Computed values

| Formula | System | Functional | Remark | Energy of the crystal that it was cut from relative to the bulk monoclinic (P21/c) phase [meV per cation] |
|---|---|---|---|---|
| free-standing (100) slab of nonpolar orthorhombic (Pbcn) ZrO2 with 6 cation layers | indexed on a 5.0 × 5.6 × 5.2 Å cell, with 1 HF taken up on each face per 29 Å² cell | HSE06 on r2SCAN+rVV10 geometries | not checked against measurements | 112.1 |